Computed values

| crystal | case | theory | remark | core-level In 3d binding-energy shift (relative to its element's mean in the defect-free film) [eV] |
|---|---|---|---|---|
| amorphous InGaZnO4 of low density (4.75 g/cm³) | In atom (neighbours O at 2.07, 2.08, 2.09, 2.26 and 2.49 Å; nearest metal Ga at 3.21 Å; 2.81 Å from the defect) at interstitial H (charge +1; as a hydroxyl; nearest metals In at 2.7 Å, In at 2.8 Å, Zn at 2.9 Å, In at 3.2 Å and In at 3.6 Å) | r2SCAN ΔSCF | not checked against measurements; a learned potential made the glass; includes a lasting rearrangement of the glass; without the cell's charged background, about 0.2 eV higher per unit of positive charge | 0.45 |
| amorphous multicomponent oxide with In, Ga and Zn cations in a mole ratio of 2:2:1 | In atom (with a share of the trapped electrons; neighbours O at 2.15, 2.18, 2.27, 2.31 and 2.39 Å; nearest metal In at 2.83 Å; 2.74 Å from the defect) at interstitial H (charge -1; as a hydroxyl; nearest metals Ga at 2.4 Å, In at 2.6 Å, In at 2.7 Å, In at 3.2 Å and In at 3.2 Å) | HSE06 ΔSCF on r2SCAN geometries | not checked against measurements; a learned potential made the glass; metals trap two of the electrons, and in HSE06 such forms are almost never as stable as charge +1; includes a lasting rearrangement of the glass; without the cell's charged background, about 0.2 eV higher per unit of positive charge | -0.46 |
| amorphous multicomponent oxide with In, Ga and Zn cations in a mole ratio of 1:1:2 | In atom (with a share of the trapped electrons; neighbours O at 2.09, 2.12 and 2.28 Å; nearest metal Zn at 2.53 Å; 2.9 Å from the defect) at interstitial H (charge -1; as a hydroxyl; nearest metals Zn at 2.6 Å, Zn at 2.6 Å, Ga at 2.6 Å, Ga at 2.6 Å and In at 2.9 Å) | r2SCAN ΔSCF | not checked against measurements; a learned potential made the glass; metals trap two of the electrons, and in HSE06 such forms are almost never as stable as charge +1; includes a lasting rearrangement of the glass; without the cell's charged background, about 0.2 eV higher per unit of positive charge | -0.25 |
| amorphous multicomponent oxide with In, Ga and Zn cations in a mole ratio of 2:1:1 | In atom (with a share of the trapped electrons; neighbours O at 2.05, 2.12 and 2.16 Å; nearest metal Ga at 2.69 Å; 1.92 Å from the defect) at an O vacancy (charge 0; the missing O was bonded to 1 In, 1 Ga and 1 Zn; nearest metals Ga at 1.5 Å, In at 1.9 Å, Zn at 2.5 Å, Ga at 3.4 Å and Zn at 3.5 Å) | r2SCAN ΔSCF | not checked against measurements; a learned potential made the glass | -0.28 |